Simulation summary

According to DFT-r2SCAN, Au4Zn8Ga (Pmm2) has a plasma frequency ωp of 6.20 eV, a Fermi-surface rms average of vF of 9.60 ×10⁵ m/s, a ρ0λ product of 13.3 ×10⁻¹⁶ Ω m², a ħω_p,min of 5.29 eV, an ωp,max of 7.10 eV and a ρλ product along the best axis of 10.9 ×10⁻¹⁶ Ω m².

At the DFT-r2SCAN level, Nd2Fe17N3 (R-3m) shows a plasma frequency ωp of 1.90 eV, a Fermi-surface rms average of vF of 2.20 ×10⁵ m/s, a ρ0λ product of 33.8 ×10⁻¹⁶ Ω m², a ħω_p,min of 1.75 eV, an ωp,max of 2.16 eV and a ρλ product along the best axis of 27.9 ×10⁻¹⁶ Ω m².